Computed values

DFT (LDA) run on ilmenite CdSnO3 (R-3, #148) finished: volume = 12.6 Å^3/atom
DFT-PBE run on In2GaAlSb4 (R3m, #160), neutral In vacancy (V(In)) (site 1 of 2), 32-atom host supercell, chemical potentials taken from the elemental phases (remark: doubtful) finished: formation energy = 2.03 eV
vdW-DF2 run on WTiS2Te2 (P-6m2), neutral W vacancy, 24-atom cell, from the pure elements (remark: doubtful: it includes the strain energy of another functional's geometry) finished: formation energy = 4.26 eV
rVV10 run on WCoIr (Imma, #74) finished: electronic DOS in a window of about ±0.4 eV centered on the Fermi energy = 1.248 states/eV per atom
HSE06@PBE run on InGaAl2N4 (Cm, #8) finished: calculated direct band gap = 2.928 eV
PBE0@PBE run on β-cristobalite SiO2 (I-42d, #122) finished: calculated energy gap = 8.49 eV; vs experiment: SiO2 (amorphous, fused silica): band gap = 9.0 eV (298 K)
HSE06@PBE run on AlN, (10-10) surface, 10.7-Å-thick slab finished: EA = 2.56 eV; vs experiment: AlN (wurtzite, P63mc): electron affinity = 1.9 eV (298 K)
DFT-PBE run on PdZn (R-3m, #166), neutral interstitial C atom (C(i)), 32-atom host supercell finished: electronic DOS in a window of about ±0.4 eV centered on the Fermi energy = 0.344 states/eV per atom
DFT (LDA) run on MgZnIn4O8 (F-43m, #216) finished: aggregate shear-wave velocity V_S = 3.114 km/s, Debye temperature derived from elastic moduli = 449.5 K
HSE06@PBE run on ZnTlGaO4 (R3m, #160), neutral Tl on the Ga site (Tl(Ga)), 28-atom host supercell finished: calculated largest energy gap near the Fermi level = 1.841 eV, calculated HOMO-LUMO energy gap ΔE_HL = 1.841 eV
DFT-PBEsol run on Zn5S3Te2 (C2) finished: length of lattice vector a = 12.58 Å, unit cell dimension b = 5.636 Å, c-axis lattice parameter = 8.900 Å, mass per unit volume = 5.041 g/cm³, average nearest-neighbor distance ⟨d_NN⟩ = 2.386 Å, mean Te–neighbor distance (4 nearest neighbors) = 2.600 Å
SevenNet-0 (machine-learned potential) run on In5GaTe4Se2, sheet finished: formation enthalpy = -0.42 eV atom⁻¹
BLYP+D3(BJ) run on zinc-blende CdSe, (1 1 0) surface, 4.3-Å-thick slab finished: valence band maximum below the vacuum level = 5.42 eV; vs experiment: CdSe (phase not stated): ionisation energy = 6.62 eV (single crystal, (110) face, 1x1 surface)
DFT-r2SCAN run on Mg2TiGeO6 (R3), Ga substituting for Ti, 1 in 4 finished: net spin magnetic moment per cell = 1 μB, largest single-site spin moment (m_max) = 0.100 μB
DFT-PBEsol run on YLuO3 (P-3m1), Sr substituting for Lu, 1 in 6 finished: calculated largest energy gap near the Fermi level = 4.289 eV, calculated HOMO-LUMO energy gap ΔE_HL = 0.000 eV
MACE-MPA-0 (machine-learned potential) run on Fe3Sn (P63/mmc, #194), substitutional Al on the Sn site (Al(Sn)), site fraction 1/6 finished: energy of substitution = -0.70 eV
DFT (LDA) run on ZrBr2Cl2 (P2, #3) (remark: doubtful: it includes the strain energy of another functional's geometry) finished: formation enthalpy = -1.85 eV atom⁻¹
rev-vdW-DF2 run on galena (PbS) (Fm-3m), P substituting for S, 1 in 16 finished: calculated largest energy gap near the Fermi level = 0.251 eV, calculated HOMO-LUMO energy gap ΔE_HL = 0.000 eV; vs experiment: undoped PbS (Fm-3m): band gap = 0.39 eV (300 K)
DFT (LDA) run on BaCaAu2Si2 (Pmm2, #25), neutral interstitial N atom (N(i)), 24-atom host supercell finished: electronic DOS in a window of about ±0.4 eV centered on the Fermi energy = 0.494 states/eV per atom
DFT-PBE run on Ge2Si5 (P1), neutral Si vacancy (site 8 of 10), 28-atom cell, Ge-rich (remark: doubtful: it includes the strain energy of another functional's geometry) finished: formation energy = 3.14 eV
DFT-PBE run on TaNb3 (Fm-3m), (110) surface, 9.3 Å film finished: work function φ = 4.58 eV
DFT-PBEsol run on SnSiO4 (P21, #4), substitutional N on the O site (N(O)) (site 3 of 8), site fraction 1/16 finished: largest single-site spin moment (m_max) = 0.525 μB
DFT-PBEsol run on TaSi (P63/mmc, #194), (0001) surface, 19.7-Å-thick slab (remark: doubtful) finished: electronic DOS in a window of about ±0.2 eV centered on the Fermi energy = 0.561 states/eV per atom
DFT-PBE run on NbMoRu6 (P4/mmm), neutral Nb vacancy, under +2% of biaxial strain in the (001) plane, 32-atom cell, from the pure elements finished: formation energy = 4.36 eV